Relaxed structures from a DFT study of a Ga vacancy near the interface of Al2O3 on As-terminated In0.5Ga0.5As(001)

They can include metastable forms and reference structures, such as a clean host or a free molecule. Learned potentials proposed many of the starting structures, and made any amorphous part.

A periodic cell (Al116As112Ga47H8In48O162, charge +1), relaxed in HSE06:
493
Lattice="11.849 11.7451 0 -11.849 11.7451 0 -0.5169 -0.4714 31.2563" pbc="T T T"
As 4.185 4.768 0.228
As -10.916 12.487 0.247
As 0.95 12.5 0.229
As -3.884 13.812 0.237
As 7.942 13.815 0.223
As 4.171 16.505 0.201
As -3.704 7.769 0.287
As -3.71 19.504 0.272
As -1.15 4.914 0.433
H 5.291 5.801 0.381
As -1.165 16.633 0.401
H 5.271 17.545 0.351
As 0.719 6.572 0.528
As 0.702 18.296 0.481
As -8.366 9.387 0.641
As 3.483 9.391 0.638
As 9.625 9.715 0.636
As -2.218 9.722 0.652
In -6.031 8.763 1.549
In 5.818 8.765 1.544
In -0.01 2.801 1.556
Ga -9.159 11.517 1.615
Ga 2.694 11.525 1.613
In -0.013 14.542 1.551
Ga 8.554 11.78 1.748
In -6.083 14.735 1.683
In 5.756 14.745 1.668
Ga -3.29 11.78 1.767
Ga 2.67 5.778 1.929
Ga -2.812 5.986 1.899
In -0.119 8.675 1.909
Ga 2.658 17.518 1.897
Ga -2.809 17.72 1.879
In -0.116 20.404 1.873
As -7.695 13.111 3.017
As 4.155 13.121 3.018
As -4.434 4.453 3.122
As -1.724 13.184 3.116
As 10.116 13.185 3.102
As -4.427 16.196 3.126
As 4.231 7.257 3.199
As -4.576 10.213 3.215
As 7.276 10.215 3.207
As 4.222 18.992 3.181
As 1.454 4.159 3.297
As 1.437 10.195 3.322
As 1.451 15.909 3.284
As 1.428 21.921 3.305
As -1.67 7.349 3.536
As -1.664 19.087 3.513
In -6.155 11.721 4.645
In 5.7 11.727 4.638
Ga -3.113 14.625 4.603
Ga 8.732 14.624 4.595
In 5.766 5.782 4.7
Ga 2.849 8.701 4.704
In -0.216 11.687 4.687
In 11.628 11.678 4.658
Ga -8.958 14.523 4.692
Ga 2.888 14.538 4.691
In 5.755 17.526 4.693
Ga 2.842 20.436 4.688
In -0.085 5.697 4.775
Ga -3.167 8.813 4.791
Ga 8.695 8.81 4.772
In -0.082 17.445 4.767
As -7.682 10.215 6.15
As -10.39 13.086 6.132
As 1.461 13.113 6.149
As -4.493 13.156 6.095
As 7.361 13.157 6.093
As -1.78 4.293 6.169
As 4.218 4.271 6.171
As 1.49 7.234 6.183
As -4.533 7.28 6.181
As 7.337 7.285 6.176
As 4.179 10.229 6.158
As -1.772 10.253 6.221
As 10.087 10.25 6.206
As -1.772 16.045 6.17
As 4.213 16.027 6.178
As 1.491 18.979 6.18
In -0.128 2.834 7.597
Ga -3.135 5.81 7.624
Ga 2.845 5.764 7.623
In -0.142 8.721 7.617
In 5.783 8.781 7.65
Ga -9.046 11.645 7.644
Ga -3.144 11.723 7.636
Ga 2.818 11.67 7.647
Ga 8.724 11.723 7.624
In -0.127 14.606 7.623
In 5.812 14.588 7.647
Ga 2.837 17.52 7.637
Ga -3.113 17.57 7.625
In -0.133 20.472 7.613
In -6.097 8.766 7.655
In -6.039 14.583 7.653
As -4.477 4.344 9.12
As 1.451 4.318 9.082
As -1.764 7.274 9.098
As 4.191 7.26 9.07
As -10.399 10.184 9.121
As -4.491 10.241 9.114
As 1.442 10.206 9.094
As 7.396 10.249 9.115
As -7.659 13.118 9.113
As 4.209 13.132 9.124
As 10.117 13.149 9.09
As -1.747 13.157 9.091
As -4.468 16.099 9.102
As 1.447 16.096 9.11
As -1.742 19.036 9.109
As 4.171 19.009 9.109
In -0.184 5.761 10.538
Ga 2.83 8.726 10.522
In -0.144 -0.07 10.563
Ga -3.08 2.879 10.557
Ga 2.822 2.863 10.553
In -6.105 5.798 10.584
In 5.778 5.827 10.561
Ga -9.046 8.7 10.599
Ga -3.118 8.772 10.578
Ga 8.775 8.798 10.599
In -6.071 11.677 10.625
In -0.158 11.68 10.555
In 5.841 11.71 10.623
Ga -3.084 14.643 10.551
Ga 2.826 14.622 10.555
In -0.16 17.564 10.588
As 1.391 7.285 11.948
As 1.422 1.444 12.026
As 4.194 4.332 12.037
As -4.504 7.282 12.024
As 4.241 10.155 11.98
As -4.459 13.215 12.044
As 1.419 13.191 11.998
As -4.479 19.053 12.016
As -1.719 4.28 12.072
As -7.644 10.151 12.064
As -1.742 10.243 12.061
As 10.162 10.258 12.115
As 7.468 13.198 12.09
As -1.71 16.041 12.061
As 4.173 16.058 12.078
As 1.396 19.035 12.102
Ga 2.84 11.668 13.307
Ga -3.156 5.765 13.43
Ga 2.781 5.86 13.372
Ga -9.057 11.67 13.394
Ga -3.104 17.561 13.415
In -0.142 8.735 13.499
Ga -3.059 11.8 13.509
Ga 2.71 17.472 13.512
In -0.172 2.804 13.629
In -6.06 8.692 13.599
In 5.855 8.792 13.562
Ga 8.918 11.835 13.616
In -0.129 14.595 13.606
In 5.849 14.645 13.556
In -5.983 14.719 13.556
In -0.106 20.567 13.651
As 1.457 10.331 14.814
As -7.666 13.124 14.835
As 4.191 13.059 14.797
As -1.818 7.21 14.869
As 4.062 7.31 14.853
As -4.426 10.331 14.904
As 7.503 10.353 14.941
As 4.086 18.893 14.949
As -1.807 18.982 14.919
As 1.436 4.447 14.959
As -4.449 16.256 15.05
As -4.467 4.443 15.074
As -10.332 10.405 15.064
As -1.689 13.156 15.157
As 1.426 16.033 15.153
As -1.473 1.326 15.359
As 2.662 2.713 16.259
Ga -8.915 8.832 16.328
Ga -3.011 8.845 16.321
Ga 2.888 8.972 16.284
Ga -3.037 2.946 16.45
In 5.566 5.885 16.405
Ga 8.874 8.867 16.381
In -6.173 11.594 16.435
In 5.68 11.618 16.372
Ga 2.823 14.317 16.42
In -0.286 5.87 16.523
Ga -3.104 14.748 16.491
In -0.281 17.565 16.496
In -6.273 5.729 16.58
In -0.055 11.582 16.608
In -11.446 11.576 17.242
As -5.202 7.987 17.513
As 6.609 8.047 17.505
As 0.801 8.061 17.502
As -7.351 15.435 17.497
As 0.822 19.712 17.559
H 8.454 12.115 17.735
As 7.365 13.171 17.745
H -3.415 12.161 17.765
As 2.154 12.365 17.785
As -4.522 13.197 17.779
As 4.603 15.287 17.779
As -1.155 9.531 17.928
As -7.077 9.581 17.9
As 4.731 9.672 17.867
As -1.112 21.194 18.043
As -1.822 4.535 18.246
As -1.839 16.278 18.244
H 1.128 7.773 18.952
H 1.179 19.367 18.989
Al 2.995 3.917 19.304
Al 3.009 15.684 19.445
O 1.412 4.617 19.728
O -2.261 11.493 19.731
O 9.582 11.498 19.734
O -0.032 1.93 19.842
O -4.949 5.882 19.831
Al -10.404 12.613 19.772
O 1.405 16.387 19.756
O -5.005 17.614 19.768
Al -0.161 3.717 19.857
Al -4.913 7.813 19.916
Al 6.892 7.831 19.894
Al -0.171 15.479 19.868
Al -3.25 17.441 19.946
Al -3.19 5.698 19.983
O -0.022 13.693 19.963
O -9.1 14.007 20.048
Al 1.56 12.792 20.08
O -4.885 9.572 20.221
O 6.925 9.596 20.2
Al -4.437 13.473 20.228
Al 7.457 13.488 20.171
O -7.348 11.98 20.253
O 4.485 12.089 20.331
O -3.057 7.467 20.402
O -3.121 19.205 20.385
Al -1.46 1.045 20.481
O -2.723 2.334 20.512
O 3.812 5.087 20.475
Al -3.516 10.655 20.52
Al 8.308 10.663 20.503
Al -1.471 12.788 20.492
O -2.752 14.062 20.511
Al -6.221 10.751 20.616
Al 5.597 10.804 20.586
O 3.82 16.892 20.571
Al -7.484 13.585 20.701
O 2.739 14.237 20.675
O -5.888 14.456 20.661
O 6.09 14.527 20.711
Al 5.444 5.719 20.823
Al 4.494 13.697 20.776
Al -6.367 5.721 20.868
O -4.744 11.876 20.94
O 7.099 11.905 20.904
Al 2.137 5.783 21.001
Al 2.126 17.567 21.045
O -6.398 7.486 21.077
O 5.427 7.482 21.056
O -10.755 11.548 21.117
O 1.111 11.604 21.261
O 2.641 7.462 21.378
O 2.625 19.246 21.406
O -0.666 3.793 21.598
O -3.075 4.944 21.612
O 0.39 6.345 21.569
O -0.731 15.594 21.59
O -3.154 16.687 21.573
O 0.382 18.111 21.586
Al -2.033 19.97 21.625
Al -2.006 8.232 21.664
O -0.303 8.855 21.826
O -0.332 20.601 21.82
O -2.7 9.864 21.873
O 9.12 9.859 21.854
Al -2.512 3.295 22.019
Al -7.71 8.283 22.006
Al 4.129 8.297 21.992
O -7.121 9.998 22.023
O 4.724 10.012 21.995
Al -2.563 15.058 21.995
O -1.325 0.764 22.256
Al 1.09 7.817 22.346
Al 0.642 10.373 22.345
O -1.375 12.48 22.272
Al 0.624 22.125 22.29
O -5.593 5.109 22.396
O -7.627 14.381 22.374
Al -5.796 15.027 22.401
O -5.668 16.829 22.35
Al 1.062 19.578 22.377
O 1.991 4.756 22.495
O 4.413 14.39 22.504
Al 6.182 15.055 22.461
O 1.974 16.491 22.498
Al 0.181 4.968 22.623
O -4.144 14.281 22.577
O 7.796 14.276 22.643
Al 0.175 16.715 22.617
Al 2.7 14.922 22.717
Al -3.919 5.879 22.92
Al -3.975 17.618 22.888
Al 2.709 3.282 22.994
O -2.577 7.156 22.989
O -9.954 9.388 23.011
O 1.94 9.367 22.981
O -2.601 18.883 22.953
Al -2.122 10.847 23.214
Al 9.715 10.805 23.214
Al -0.44 1.856 23.334
Al -0.465 13.599 23.313
O 1.217 14.161 23.289
O 1.241 2.441 23.39
Al -7.085 10.949 23.577
Al 4.783 10.959 23.558
O -1.751 3.003 23.681
O -7.759 7.699 23.712
O 4.089 7.703 23.699
O -6.003 12.492 23.702
O 5.885 12.473 23.741
O -1.813 14.725 23.652
O -0.443 10.715 23.798
O -0.451 22.455 23.773
O 8.464 11.746 23.995
O -3.409 11.752 23.986
Al -4.409 13.206 23.962
Al 7.464 13.207 24.01
O 1.23 7.287 24.053
O -8.331 12.234 24.148
O 3.53 12.242 24.096
O 1.218 19.016 24.073
O -4.771 7.037 24.23
O 7.059 7.038 24.186
O -5.839 14.885 24.25
O -0.398 5.158 24.317
O 6.12 14.877 24.309
O -0.431 16.888 24.298
O -3.537 4.846 24.387
O -5.736 10.019 24.377
O 6.115 9.986 24.355
Al 4.626 13.67 24.419
O -3.592 16.569 24.352
Al -9.296 8.545 24.544
Al 2.57 8.558 24.532
O -2.812 9.429 24.516
O 9.03 9.415 24.495
Al -7.227 13.627 24.506
Al -3.054 7.705 24.624
O 3.207 15.023 24.596
Al -3.065 19.435 24.585
O 3.258 3.29 24.701
Al -6.471 7.159 24.779
Al 5.377 7.175 24.768
O -8.105 9.938 24.845
O 3.75 9.953 24.83
Al -1.896 4.289 24.906
Al 7.694 10.43 24.941
Al -1.933 16.031 24.869
O -0.07 1.35 25.007
Al -4.148 10.435 24.955
O -0.058 13.144 24.99
Al -5.178 4.617 25.095
Al -5.223 16.331 25.072
Al 1.513 14.126 25.185
O 5.1 17.199 25.249
Al 1.459 2.317 25.292
O 5.09 5.475 25.269
Al 0.792 6.123 25.308
Al 0.806 17.791 25.306
Al -12.014 11.402 25.373
Al -0.137 11.455 25.375
Al 3.012 11.437 25.649
Al -8.846 11.402 25.69
O -3.979 13.409 25.761
O 7.89 13.388 25.796
Al 3.584 16.336 25.789
Al 3.599 4.622 25.874
O 2.43 5.864 25.943
O -10.522 10.716 25.933
O 1.344 10.728 25.915
O 2.468 17.629 25.923
O -2.294 18.697 25.922
O -2.276 6.964 25.953
Al -6.539 9.819 25.99
Al 5.304 9.83 25.976
O 4.928 13.707 26.243
O 0.976 15.426 26.212
O 0.95 3.613 26.298
O -6.527 8.063 26.31
O 5.315 8.072 26.301
O 2.207 8.412 26.287
O -9.392 13.004 26.312
O 2.444 13.034 26.255
O -6.906 13.673 26.292
O 2.205 20.16 26.303
O -1.999 3.433 26.444
O -2.014 15.189 26.414
O 10.299 11.746 26.47
O -1.544 11.769 26.452
Al -2.332 1.638 26.591
O -4.743 10.222 26.59
O 7.095 10.231 26.575
Al -2.339 13.398 26.56
Al 6.544 14.066 26.741
O -5.066 15.809 26.726
O 6.814 15.829 26.742
Al -5.292 14.046 26.771
O 0.281 6.709 26.899
O -7.441 11.074 26.876
O 4.403 11.096 26.854
O 0.283 18.423 26.884
Al -1.276 19.258 27.214
O -0.722 20.961 27.249
Al -1.281 7.537 27.258
O -0.712 9.235 27.261
Al 1.127 9.54 27.321
Al 1.116 21.267 27.337
O 3.494 15.583 27.432
O 3.505 3.828 27.483
Al 2.118 6.971 27.468
Al 3.485 13.765 27.513
Al 2.133 18.703 27.457
Al -8.365 13.753 27.573
Al 1.083 3.625 28.026
Al -6.652 7.591 28.046
Al 5.189 7.593 28.035
Al -1.227 10.814 27.966
Al 10.608 10.788 27.979
Al 1.098 15.39 27.952
O 3.812 6.498 28.226
Al 7.671 9.995 28.242
O 3.823 18.249 28.233
Al -2.173 3.681 28.292
Al -5.1 4.828 28.342
Al -4.155 9.988 28.251
O -2.48 13.657 28.329
Al -2.168 15.434 28.267
Al -5.109 16.565 28.33
O -2.483 1.904 28.357
O -5.267 6.563 28.442
O 6.566 6.553 28.423
O -3.433 8.436 28.369
O 8.374 8.44 28.363
O -11.406 11.088 28.383
O 0.457 11.12 28.356
O -4.947 13.739 28.427
O 6.888 13.745 28.403
O 1.851 2.098 28.643
O 1.778 8.44 28.637
Al -7.099 11.185 28.643
Al 4.739 11.207 28.619
O 1.842 13.861 28.589
O 1.771 20.163 28.647
O -0.521 4.067 28.714
O 1.659 5.256 28.732
O -2.801 11.094 28.701
O 9.031 11.088 28.703
O -0.509 15.827 28.654
O -3.401 16.631 28.732
O 1.67 17.013 28.686
O -3.396 4.885 28.764
O -1.514 6.728 28.843
O -7.151 9.131 28.776
O 4.693 9.135 28.761
O -1.527 18.475 28.807
O -7.391 13.049 28.916
O 4.441 13.067 28.876
Al 3.596 4.878 28.996
O -5.3 11.14 29.003
O 6.531 11.155 28.99
Al 3.604 16.615 28.957
Al -3.412 6.839 29.113
Al -3.424 18.584 29.088
O -8.883 11.012 29.164
O 2.969 11.027 29.159
Al -3.849 12.523 29.197
Al 7.981 12.527 29.185
O -6.424 15.808 29.214
O 5.412 15.815 29.192
Al 1.547 12.194 29.329
Al -0.108 17.451 29.339
Al -0.12 5.691 29.401
Al -10.312 12.163 29.355
Al -8.798 9.253 29.573
Al 3.056 9.271 29.57
Al -6.173 14.072 29.701
Al 5.66 14.076 29.673
H -2.327 9.464 30.477
H -2.342 21.199 30.459

A periodic cell (Al116As112Ga47H8In48O162, net moment 1 μB), relaxed in HSE06:
493
Lattice="11.849 11.7451 0 -11.849 11.7451 0 -0.5169 -0.4714 31.2563" pbc="T T T"
As 4.175 4.764 0.207
As -10.906 12.5 0.242
As 0.951 12.509 0.231
As -3.902 13.825 0.222
As 7.94 13.819 0.231
As 4.173 16.498 0.211
As -3.704 7.765 0.283
As -3.71 19.504 0.278
As -1.157 4.902 0.414
H 5.276 5.803 0.357
As -1.159 16.64 0.395
H 5.273 17.538 0.36
As 0.712 6.561 0.494
As 0.707 18.302 0.473
As 3.491 9.398 0.637
As -2.222 9.724 0.641
As 9.624 9.716 0.641
As -8.358 9.401 0.651
In -6.025 8.763 1.545
In 5.822 8.76 1.542
In -0.013 14.551 1.547
In -0.011 2.804 1.554
Ga -9.154 11.531 1.615
Ga 2.697 11.53 1.605
Ga -3.297 11.788 1.745
Ga 8.552 11.781 1.75
In -6.092 14.747 1.661
In 5.758 14.745 1.672
Ga 2.664 5.775 1.905
Ga -2.809 5.983 1.887
In -0.115 8.668 1.878
Ga 2.656 17.521 1.896
Ga -2.808 17.721 1.877
In -0.111 20.407 1.868
As -7.691 13.121 3.012
As 4.155 13.121 3.014
As -4.432 4.456 3.118
As -1.731 13.189 3.097
As 10.116 13.187 3.101
As -4.431 16.198 3.112
As 4.224 7.254 3.184
As -4.574 10.221 3.203
As 7.274 10.216 3.207
As 4.222 18.994 3.176
As 1.453 4.166 3.29
As 1.431 10.191 3.298
As 1.449 15.914 3.284
As 1.429 21.928 3.3
As -1.665 7.352 3.518
As -1.661 19.089 3.508
In -6.153 11.726 4.636
In 5.697 11.729 4.636
Ga -3.118 14.627 4.587
Ga 8.732 14.629 4.59
In 5.761 5.78 4.684
Ga 2.84 8.703 4.684
In -0.221 11.685 4.656
In 11.629 11.68 4.656
Ga -8.957 14.53 4.683
Ga 2.887 14.537 4.682
In 5.756 17.529 4.684
Ga 2.842 20.441 4.682
In -0.086 5.704 4.766
Ga -3.162 8.818 4.772
Ga 8.695 8.809 4.767
In -0.085 17.448 4.768
As -7.679 10.22 6.14
As 4.163 10.233 6.142
As -10.388 13.092 6.124
As 1.454 13.104 6.126
As -4.49 13.16 6.084
As 7.358 13.163 6.086
As -1.781 4.301 6.159
As 4.219 4.275 6.162
As 1.487 7.244 6.171
As -4.528 7.287 6.162
As 7.33 7.282 6.162
As 10.087 10.249 6.2
As -1.768 10.259 6.2
As -1.779 16.042 6.16
As 4.215 16.025 6.165
As 1.491 18.983 6.174
In -0.123 2.848 7.585
Ga -3.133 5.825 7.613
Ga 2.839 5.77 7.608
In -0.145 8.732 7.607
In -6.09 8.77 7.641
In 5.762 8.775 7.621
Ga -9.039 11.654 7.636
Ga -3.138 11.725 7.619
Ga 2.803 11.671 7.64
Ga 8.722 11.727 7.61
In -6.037 14.585 7.643
In -0.133 14.59 7.6
In 5.813 14.597 7.644
Ga 2.841 17.518 7.621
Ga -3.125 17.563 7.615
In -0.132 20.476 7.612
As 1.448 4.336 9.065
As -4.477 4.362 9.107
As -1.766 7.291 9.086
As 4.184 7.261 9.058
As -10.394 10.191 9.111
As -4.475 10.239 9.093
As 1.436 10.208 9.097
As 7.37 10.246 9.075
As -7.65 13.122 9.103
As -1.747 13.156 9.083
As 4.189 13.15 9.109
As 10.118 13.157 9.067
As -4.479 16.101 9.106
As 1.449 16.075 9.076
As -1.749 19.025 9.091
As 4.181 19.002 9.085
In -0.132 -0.043 10.545
Ga -3.058 2.906 10.53
Ga 2.83 2.882 10.53
In -0.181 5.788 10.53
Ga 2.811 8.705 10.522
Ga 8.74 8.79 10.548
Ga -3.092 14.635 10.547
In -0.162 17.528 10.547
In -6.096 5.814 10.588
In 5.744 5.814 10.564
Ga -9.027 8.701 10.57
Ga -3.118 8.777 10.586
In -6.045 11.676 10.602
In -0.166 11.681 10.562
In 5.822 11.715 10.58
Ga 2.824 14.642 10.568
As 1.423 1.487 11.994
As 4.14 4.366 12.05
As -4.506 7.292 12.034
As 1.4 7.278 11.97
As 7.347 7.305 12.001
As -7.594 10.124 12.024
As 4.215 10.177 11.95
As 10.117 10.262 12.025
As -4.454 13.21 12.046
As 1.414 13.201 11.999
As 7.427 13.234 12.018
As 1.416 18.985 12.03
As -1.701 4.295 12.052
As -1.746 10.251 12.072
As -1.709 16.031 12.055
As 4.163 16.099 12.09
Ga -9.002 11.708 13.282
Ga 2.828 11.675 13.319
Ga -3.129 5.778 13.423
Ga -3.123 17.547 13.39
Ga 2.605 5.741 13.482
In -0.151 8.724 13.503
In 5.814 8.814 13.516
Ga -3.091 11.775 13.545
Ga 8.857 11.849 13.489
In -6.087 14.663 13.512
In 5.841 14.667 13.54
In -0.187 20.469 13.467
In -0.009 3.005 13.64
In -0.121 14.603 13.625
Ga 2.741 17.543 13.565
In -6.044 8.698 13.651
As -10.37 10.3 14.729
As 4.007 7.303 14.84
As 1.474 10.31 14.817
As -7.521 12.932 14.809
As 4.18 13.09 14.784
As -1.785 7.19 14.878
As 7.471 10.398 14.873
As -1.844 18.98 14.9
As -4.472 4.449 15.042
As -4.322 10.223 14.973
As -4.43 16.123 15.011
As -1.593 1.497 15.134
As -7.747 7.204 15.054
As 1.638 4.282 15.206
As -1.664 13.137 15.165
As 1.429 16.063 15.16
In 5.954 6.216 16.075
Ga -9.013 8.963 16.269
Ga 2.893 8.97 16.33
Ga 8.908 8.98 16.295
In -0.173 5.786 16.373
In 5.692 11.683 16.356
Ga 2.839 14.348 16.438
Ga -3.056 3.036 16.502
Ga -2.973 8.649 16.472
In -6.099 11.436 16.457
In -11.799 11.6 16.466
In -0.297 17.582 16.489
In -0.036 11.54 16.627
Ga -3.054 14.695 16.552
In -6.128 5.8 16.665
As 0.84 7.992 17.489
As -5.176 8.08 17.477
As 6.718 8.195 17.54
As 0.771 19.791 17.458
H 8.496 12.135 17.718
As 7.397 13.181 17.749
H -3.302 12.149 17.781
As 2.175 12.376 17.781
As -4.466 13.115 17.796
As 4.625 15.319 17.775
As 4.767 9.742 17.871
As -1.067 21.374 17.912
As -1.075 9.477 17.965
As -7.864 10.297 18.033
As -7.895 14.145 17.956
As -9.482 12.228 18.053
As -1.797 4.569 18.212
As -1.822 16.28 18.253
H 1.22 7.687 18.924
H 1.137 19.541 18.906
Al 3.024 15.683 19.443
Al 2.853 3.758 19.487
O -2.247 11.467 19.742
O 1.332 4.594 19.754
O -4.969 5.876 19.82
O 9.561 11.446 19.766
O 1.415 16.382 19.754
O -4.997 17.628 19.76
O -0.011 1.844 19.922
Al -0.221 3.651 19.854
Al -4.939 7.84 19.857
Al 6.895 7.806 19.934
Al -0.151 15.458 19.878
Al -3.213 5.71 19.953
O 0.004 13.673 19.964
Al -3.239 17.431 19.963
Al 1.586 12.769 20.087
O -4.948 9.612 20.219
Al -4.371 13.485 20.238
Al 7.461 13.471 20.185
O 6.91 9.561 20.256
Al -10.289 12.709 20.296
O 3.799 5.068 20.381
O -3.076 7.473 20.403
O 4.455 12.076 20.355
O -3.101 19.199 20.411
Al -1.472 0.981 20.523
O -2.709 2.294 20.519
Al -3.528 10.645 20.515
Al -1.438 12.755 20.498
O -2.688 14.057 20.509
Al 8.283 10.637 20.551
Al 5.565 10.782 20.583
O -7.37 12.052 20.626
Al -7.375 13.727 20.58
O 3.822 16.885 20.582
O 2.743 14.235 20.688
O 6.092 14.515 20.707
O -5.741 14.559 20.65
Al 5.441 5.677 20.81
Al -6.213 10.813 20.757
Al 4.498 13.692 20.773
Al -6.366 5.723 20.868
O 7.07 11.887 20.899
O -9.274 14.166 20.871
Al 2.108 5.779 20.997
O 5.403 7.446 21.049
O -4.706 11.901 20.972
O -6.41 7.482 21.067
Al 2.131 17.554 21.055
O 1.119 11.579 21.263
O 2.625 7.447 21.385
O -10.81 11.551 21.435
O 2.621 19.23 21.441
O -0.703 3.774 21.59
O -3.095 4.931 21.584
O 0.382 6.317 21.601
O -0.707 15.579 21.596
O -3.132 16.67 21.581
O 0.384 18.087 21.598
Al -2.021 8.221 21.661
Al -2.051 19.952 21.697
O -0.317 8.837 21.843
O 9.104 9.841 21.901
O -2.719 9.852 21.876
O -0.352 20.554 21.919
Al -2.519 3.289 22.013
Al -7.7 8.251 22.033
Al 4.114 8.271 21.999
O 4.703 9.989 22
Al -2.524 15.039 22.003
O -7.113 9.947 22.08
O -1.395 0.698 22.308
O -1.351 12.455 22.276
O -5.597 5.102 22.4
Al 1.068 7.787 22.374
Al 0.633 10.352 22.351
Al -5.708 15.036 22.42
O -5.635 16.844 22.354
Al 1.065 19.52 22.439
O 2.023 4.716 22.462
O -7.427 14.409 22.454
O 4.423 14.379 22.508
Al 6.183 15.05 22.459
O 1.983 16.473 22.504
Al 0.579 22.045 22.481
Al 0.221 4.896 22.619
O -4.083 14.249 22.592
O 7.787 14.252 22.631
Al 0.189 16.696 22.637
Al 2.691 3.107 22.68
Al 2.71 14.906 22.703
Al -3.915 5.867 22.905
Al -3.963 17.591 22.904
O -2.587 7.146 22.988
O 1.922 9.343 22.998
O -2.631 18.866 22.996
O -9.976 9.316 23.108
Al -2.129 10.825 23.224
O 1.181 2.445 23.334
Al 9.689 10.81 23.255
Al -0.445 13.569 23.321
O 1.233 14.146 23.291
Al -0.467 1.804 23.353
Al -7.09 10.944 23.597
Al 4.767 10.944 23.563
O -1.773 2.961 23.679
O -7.753 7.665 23.741
O 4.078 7.688 23.708
O -1.78 14.699 23.658
O -0.446 10.704 23.813
O -5.979 12.452 23.765
O 5.876 12.459 23.754
O -0.508 22.415 23.89
O -3.397 11.747 24.006
O 8.427 11.728 24.034
Al -4.404 13.207 23.997
Al 7.452 13.204 24.021
O 1.224 7.258 24.079
O -8.338 12.225 24.12
O 3.521 12.236 24.101
O 1.244 18.917 24.119
O -4.765 7.008 24.248
O -0.395 5.119 24.301
O -5.726 14.861 24.29
O 6.132 14.866 24.313
O -0.428 16.857 24.312
O -4.806 18.719 24.253
O -3.523 4.827 24.37
O -5.739 9.976 24.386
O 6.088 9.966 24.366
Al -7.233 13.662 24.406
Al 4.626 13.661 24.422
O -3.554 16.553 24.357
Al 2.555 8.534 24.543
O -2.822 9.418 24.52
O 8.983 9.384 24.534
O 3.202 3.244 24.598
Al -3.057 7.694 24.622
Al -9.277 8.486 24.592
O 3.217 15.023 24.601
Al -3.095 19.406 24.637
Al 5.345 7.132 24.786
Al -6.456 7.15 24.802
O 3.728 9.944 24.837
Al -1.886 4.258 24.89
O -8.109 9.925 24.87
Al -1.918 15.994 24.875
O -0.045 1.356 25.022
Al -4.16 10.431 24.956
Al 7.659 10.409 24.965
O -0.032 13.14 25.004
Al -5.158 4.615 25.09
Al -5.196 16.353 25.08
Al 1.515 2.363 25.202
O 5.073 5.426 25.247
Al 1.526 14.136 25.18
Al 0.811 6.044 25.311
O 5.119 17.187 25.263
Al -11.999 11.428 25.44
Al -0.137 11.452 25.385
Al 0.836 17.68 25.362
Al -8.846 11.416 25.677
Al 2.999 11.434 25.654
Al 3.564 4.559 25.789
O -3.965 13.388 25.792
O 7.89 13.39 25.81
Al 3.613 16.325 25.803
O 2.469 5.871 25.934
O 1.34 10.731 25.938
O -2.281 6.958 25.955
Al -6.547 9.816 25.999
Al 5.27 9.81 25.983
O -10.511 10.716 25.969
O 2.514 17.627 25.972
O -2.3 18.681 25.963
O 0.98 3.66 26.235
O -6.93 13.709 26.244
O 4.927 13.708 26.249
O 0.994 15.477 26.19
O -6.527 8.057 26.33
O 5.29 8.05 26.307
O 2.204 8.413 26.3
O -9.409 13.016 26.282
O 2.444 13.043 26.256
O 2.203 20.148 26.338
O -1.993 3.427 26.445
O -1.997 15.169 26.429
O -1.534 11.77 26.469
O 10.301 11.759 26.51
Al -2.338 1.641 26.609
O -4.751 10.227 26.597
O 7.055 10.219 26.598
Al -2.346 13.386 26.59
Al -5.312 14.063 26.731
Al 6.544 14.069 26.745
O -5.039 15.826 26.73
O 6.825 15.829 26.744
O 0.294 6.673 26.895
O -7.438 11.092 26.874
O 4.387 11.095 26.859
O 0.298 18.379 26.92
Al -1.257 7.518 27.235
Al -1.251 19.243 27.221
O -0.712 9.221 27.26
Al 1.125 9.532 27.332
O -0.717 20.951 27.27
O 3.484 3.825 27.446
O 3.496 15.574 27.448
Al 1.122 21.267 27.362
Al 2.136 6.961 27.458
Al -8.363 13.751 27.523
Al 3.487 13.759 27.518
Al 2.149 18.7 27.486
Al 1.111 15.398 27.949
Al 1.102 3.631 27.973
Al 5.193 7.59 28.044
Al -1.236 10.797 27.972
Al 10.597 10.775 28.003
Al -6.643 7.594 28.066
O 3.817 6.505 28.245
Al -2.163 3.688 28.292
Al -5.092 4.825 28.345
Al -4.172 9.999 28.257
Al 7.647 10.002 28.261
Al -2.166 15.435 28.278
Al -5.102 16.565 28.33
O 3.834 18.253 28.275
O -2.49 1.917 28.374
O -5.261 6.558 28.448
O 6.573 6.552 28.429
O -3.462 8.449 28.396
O 8.352 8.454 28.399
O -11.417 11.082 28.405
O 0.445 11.102 28.376
O -4.964 13.743 28.396
O -2.485 13.662 28.358
O 6.881 13.746 28.409
O 1.837 2.1 28.611
O 1.774 8.428 28.645
Al -7.107 11.199 28.635
Al 4.73 11.206 28.623
O 1.828 13.856 28.579
O -0.501 15.833 28.644
O -0.503 4.075 28.679
O 1.673 5.257 28.706
O -2.812 11.101 28.699
O 9.016 11.092 28.715
O -3.396 16.631 28.748
O 1.687 17.003 28.706
O 1.771 20.161 28.675
O -3.388 4.888 28.764
O -1.511 6.733 28.827
O -7.149 9.139 28.783
O 4.694 9.139 28.76
O -1.528 18.483 28.82
O -7.408 13.059 28.891
O 4.432 13.066 28.887
Al 3.6 4.868 28.96
O -5.311 11.157 29.01
O 6.517 11.167 29.009
Al 3.614 16.611 28.972
Al -3.41 6.843 29.104
Al -3.425 18.589 29.091
O -8.888 11.016 29.162
O 2.96 11.022 29.159
Al -3.864 12.536 29.183
Al 7.979 12.537 29.194
O -6.436 15.812 29.192
O 5.418 15.816 29.199
Al -10.313 12.178 29.341
Al 1.536 12.188 29.328
Al -0.1 17.458 29.326
Al -0.098 5.7 29.354
Al -8.793 9.261 29.583
Al 3.054 9.264 29.567
Al -6.185 14.075 29.67
Al 5.657 14.075 29.679
H -2.341 9.46 30.463
H -2.348 21.2 30.462
